gas-phase reaction Al(CH3)3 + SiH(OSiH3)3 → AlH(CH3)2 + Si(CH3)(OSiH3)3, second reactant: a molecular model of a hydride; surface modeled: silica | ωB97X-D3(BJ) | Al–C bond distance (reacting bond, first reactant): 1.96 Å | Mayer bond order (MBO) of the reactive Al–C bond in the first reactant: 1.05 | Al partial charge in the first reactant (Hirshfeld scheme): 0.59 e | R_Si–H (reacting bond in reactant 2): 1.47 Å | Mayer's bond order for the reacting silicon-hydrogen bond in the second-listed reactant: 0.97 | Hirshfeld charge of the reacting Si atom in the second reactant: 0.56 e